First-principles data

- bixbyite indium(III) oxide (No. 206), H–Ga complex (Hᵢ–Ga_In), charge +1, C1 symmetry, atom: the defect's H, with 1 O as neighbours: r2SCAN d(H···O) to the closest acceptor that O–H points towards 1.78 Å, donor–acceptor distance d(O···O) for the closest acceptor faced by O–H 2.57 Å, O-H···O angle to the nearest acceptor that the O-H bond points toward 135 degrees
- beta-gallium(III) oxide (No. 12), N interstitial defect (Nᵢ), charge +2, spin 1/2, about C1 symmetry, nucleus: Ga with 3 O at 1.79 to 1.82 Å and 1 N at 1.98 Å, 1.98 Å from the atom with the most spin: HSE06 C_Q(⁶⁹Ga) 58.0 MHz, quadrupole asymmetry parameter 0.12, N↑ − N↓ in the atom's Voronoi cell -0.001 electrons, atomic s spin population ρ_s (PAW sphere) -0.003 electrons, p contribution to the site's PAW-sphere spin magnetisation -0.007 electrons, d-projected spin magnetization within the atom's PAW sphere 0.002 electrons